Formula, Symmetry, System, Theory, Remark, Result
the gas-phase dissociative ionization e⁻ + In(O)H → InH⁺ + O + 2 e⁻, -, -, CCSD(T)//ωB97X-D3(BJ), not checked against measurements, thermochemical threshold energy at 0 K 11.45 eV
alpha-quartz SiO2, "P3221, #154", "O vacancy, defect charge +1, electron spin 1/2, point symmetry ~C1", HSE06 hybrid DFT, this charge is never the stable one, net spin on all the O atoms 0.26 electrons; net spin on all the Si atoms 0.74 electrons
the gas-phase dissociative ionization e⁻ + BMe2(OiPr) → BMe2 + OiPr⁺ (rearranged) + 2 e⁻, -, -, r2SCAN-D4//ωB97X-D3(BJ), not checked against measurements, thermochemical threshold energy at 0 K 11.23 eV
amorphous InGaZnO4, -, "O atom (bonded to 1 In and 2 Ga; to 1 In, 2 Ga and 1 Zn without the defect; 2.48 Å from the defect) at an O vacancy (charge +2; the missing O was bonded to 2 In, 1 Ga and 1 Zn; nearest metals Zn at 2.5 Å, In at 2.5 Å, Ga at 2.7 Å, In at 2.8 Å and Zn at 3.1 Å)", r2SCAN meta-GGA, such values missed their lab check; a learned potential made the glass, quadrupole coupling C_Q of ¹⁷O 6.21 MHz; field-gradient asymmetry η 0.25